Calculated properties

Crystal & Space group & Case & Method & Result \\
\hline
AlGeTe & P-3m1 & (0001) surface & r²SCAN+rVV10 & VBM depth below vacuum 4.9 eV \\
TaZrC2 & R-3m & - & r²SCAN & V/N 12 Å³/atom \\